DFT results

free film of layered hexagonal (P63/mmc) GaN, clean film, from bulk energy and surface energy only by r2SCAN+rVV10 (remark: this method missed its lab check; rough under about 2 nm) -> thickness below which it is more stable than the wurtzite (P63mc) phase (at that phase's density) 0.84 nm